First-principles data

| formula | symmetry | system | method | result |
|---|---|---|---|---|
| SrTa2V2O11 | Cm | selenium substituting for oxygen (site 7 of 8), 1 out of 22 | HSE06 | calculated largest spacing between adjacent energy levels near the Fermi level 2.895 eV; calculated HOMO-LUMO energy gap ΔE_HL 2.895 eV |
| monazite-type lanthanum orthoarsenate | P21/c | phosphorus substituting for arsenic, 1 out of 4 | MACE-MPA-0 (machine-learned potential) | substitution energy E_sub -3.98 eV |